We ran r2SCAN on MgPdTe in Pnma and found that its CIE L* is 67, its a* coordinate in CIELAB color space is 2, its b* (CIELAB color) is -2 and its CIELAB chroma is 3.